Simulation summary

At the CCSD(T)//ωB97X-D3(BJ) level, the gas-phase dissociation SiH2(py) → SiH(py) + H (py: pyridine) (remark: not checked against measurements) shows an energy required to break the bond at T = 0 K of 3.07 eV.
According to r²SCAN, an O atom (bonded to 3 In and 1 Zn; 3.06 Å from the defect) at interstitial H (charge -1; as H on metal; nearest metals Zn at 1.6 Å, Zn at 1.7 Å, In at 2.6 Å, In at 2.7 Å and In at 3.5 Å) in amorphous In-Ga-Zn oxide (In:Ga:Zn = 3:1:1) (remark: such values missed their lab check; a learned potential made the glass; usually not the lowest form at this charge; includes a lasting rearrangement of the glass) has a nuclear quadrupole coupling constant C_Q of ¹⁷O of -0.52 MHz and an EFG asymmetry parameter η of 0.76.
At the rev-vdW-DF2 level, an ordered monolayer of the alcohol C8H18O (R-OH → RO* + ½ H2, R = octyl) on clean W(110) (1-molecule cell, 4.72 molecules/nm²) (remark: this kind of calculation missed its lab check; such changes were mostly too negative) shows a ΔWF upon coating of -2.36 eV.
According to ωB97X-D3(BJ), gaseous IrCl(OH)⁻ (triplet, anion of: chloro(hydroxo)iridium) has an Ir–Cl interatomic distance of 2.274 Å, an Ir–O interatomic distance of 1.944 Å and a ∠Cl–Ir–O of 178 deg.
At the harmonic transition-state theory on rev-vdW-DF2 level, the reaction Ru(EtCp)(dmpd)* → Ru(cyclo[C(CHCH3)CHCHCHCH])(dmpd)* + H* on Ru(0001) precovered with 1.3 dmpd per nm² (1.59 nm² cell, dmpd: 2,4-dimethylpentadienyl) (remark: this method missed its lab check on clean surfaces' barriers; any barrier to entering the layer is left out; may be too fast, as any rise to the separated fragments isn't counted) shows a log10 of the reactive sticking coefficient at 300 °C, neglecting site blocking by the layer of 0.0.
According to LAK on r2SCAN geometries, a Zn atom (bonded to 4 O; 3.75 Å from the defect) at an O vacancy (charge +2; the missing O was bonded to 2 In and 2 Zn; nearest metals Zn at 2.3 Å, In at 2.4 Å, Zn at 2.5 Å, In at 2.6 Å and Zn at 3.0 Å) in In-Ga-Zn oxide (amorphous, 5:1:6 metal atomic ratio) (remark: such values missed their lab check; a learned potential made the glass) has a ⁶⁷Zn C_Q of -17.3 MHz.
At the PBE0-D3(BJ)//ωB97X-D3(BJ) level, the reactant complex of the gas-phase reaction HfCpCl3 + SiF(OH)(OSiH3)2 → Hf(OSiF(OSiH3)2)CpCl2 + HCl (singlet; second reactant: a molecular model of a silanol beside a fluoride; surface modeled: silica) (remark: not checked against measurements) shows a relative enthalpy at 298 K (vs. separated reactants) of -53.1 kJ mol⁻¹.
According to r2SCAN+rVV10, the reaction Ge2H6 → GeH3* + GeH3* (opening one of the surface's Si-O bonds) on dried a-SiO2 substrate with strained Si exposed at the surface and free OH at 1.4 groups/nm² (lateral cell area: 1.45 nm²) (remark: one patch of a glass that a learned potential made; the slab has a lower form) has a dTS(Ge–O) of the bond formed in the reaction of 2.49 Å, a dTS(Ge–Si) of the bond formed in the reaction of 2.55 Å, a Ge-Ge separation in the transition state, bond broken in the reaction of 2.81 Å, a dTS(O–Si) of the bond cleaved in the reaction of 1.77 Å and a TS imaginary frequency (lower bound) of 146 cm^-1.
According to HSE06 (partly with r2SCAN force constants) + T-matrix and Boltzmann transport, B on Ge's site in diamond-cubic Ge in Fd-3m (charge -1, no free-carrier scattering, 1e20 defects/cm³) (remark: the same calculation in r2SCAN missed its lab check on dopants that give free carriers; from a small supercell, whose images affect the defect strongly) has an average defect scattering rate of 0.5 THz phonons from mass contrast alone of 0.0074 ns⁻¹, an average defect scattering rate of 1 THz phonons from mass contrast alone of 0.12 ns⁻¹, an average defect scattering rate of 1.5 THz phonons from mass contrast alone of 0.66 ns⁻¹, an average defect scattering rate of 2 THz phonons from mass contrast alone of 3.8 ns⁻¹, an average defect scattering rate of 3 THz phonons from mass contrast alone of 27 ns⁻¹ and an average defect scattering rate of 4 THz phonons from mass contrast alone of 49 ns⁻¹.
At the r2SCAN+rVV10 level, the etch step HBr(g) → Br (held as an anion, near the surface but with no covalent bond to it) + H (on 1 O) (HBr splitting its H-Br bond, starting over Hf and O) on a-HfO2 surface, OH coverage 6.7 nm⁻² (lateral cell area of 1.19 nm²) (remark: not checked against measurements; one patch of a glass that a learned potential made) shows an adsorption energy of the reactant in the initial state, negative when bound of -0.42 eV and an E(product) − E(separated reactants) of -1.29 eV.
At the LAK on r2SCAN geometries level, an O atom (bonded to 3 In and 1 Ga; 3.07 Å from the defect) at an O vacancy holding one H (charge +1; as H on metal; the missing O was bonded to 3 In; nearest metals In at 1.9 Å, In at 2.2 Å, In at 2.3 Å, Ga at 2.9 Å and Ga at 3.5 Å) in amorphous phase of InGaZnO4 (3 K/ps quench) (remark: such values missed their lab check; a learned potential made the glass) shows a nuclear quadrupole coupling constant C_Q of ¹⁷O of 1.66 MHz.
At the LAK level, anti-CdI2-type Ta2C (after r2SCAN structural relaxation) shows a ⟨vF⟩ of 7.16 ×10⁵ m/s.
According to ωB97M-V//ωB97X-D3(BJ), gas-phase elimination of an atomic fluorine anion from SiFBrI2⁻ to leave SiBrI2 (remark: not checked against measurements) has a reaction energy for dissociation at 0 K of 4.45 eV.
According to r²SCAN, Th at the coincidence-site interface formed by joining Ir(111) to Ti(0001) (substituting on the most open Ir site, one solute atom per 1.02 nm², matched at 16:13 surface cells, rotated by 13.9°, Ti strained by 2.7% and 2.7%) (remark: not checked against measurements; an idealized interface, with no sites tried inside the Ti; the interface's composition is only metastable; a lower structure may exist) has an energy of the segregated solute minus that of the solute on a substitutional site in bulk Ir of 0.66 eV.
According to DD-PBE0 on HSE06 geometries, the V_Hf defect in zircon-type HfSiO4 (charge -1, spin 1/2, about C1 symmetry, nucleus: Si with 4 O at 1.58 to 1.66 Å, 3.24 Å from the atom with the most spin) (remark: this charge is never the stable one; the isotropic part lacks core polarization) has a Si-29 contact hyperfine constant of 0.71 MHz and an axial spin-dipolar term b of the ²⁹Si A-tensor (A∥ = a_iso + 2b) of -0.36 MHz.
At the r2SCAN+rVV10//rev-vdW-DF2 level, the reaction BHF* → BH* + F* on Mo(321) (remark: the same calculation in rev-vdW-DF2 missed its lab check) shows an activation barrier relative to the adsorbed reactant of 0.34 eV.